Simulation summary

Task: estimate the DD-PBE0 on HSE06 geometries result for the magnesium–carbon complex (Mg(Al)–C(N)) in w-AlN (charge -1, spin 1/2, about C3v symmetry, nucleus: Al with 3 N at 1.89 to 1.92 Å and 1 C at 1.91 Å, 1.91 Å from the atom with the most spin, mean of 3 alike).
Answer: e²qQ/h of ²⁷Al -7.16 MHz and net spin within the atom's Voronoi cell 0.010 electrons

Task: estimate the r²SCAN on HSE06 geometries result for the gallium–carbon complex (Ga(Al)–C(Al)) in sapphire (Al2O3) (charge 0, spin 1/2, about C1 symmetry, nucleus: Al with 6 O at 1.75 to 2.17 Å, 3.15 Å from the atom with the most spin, mean of 2 alike) (remark: this charge is never the stable one; the sign means little, as η is near 1).
Answer: e²qQ/h of ²⁷Al -8.14 MHz